First-principles data

We ran HSE06@PBE on a two-dimensional (2D) nanosheet of Bi₂GeTe₄ and found that its electron affinity is 3.94 eV.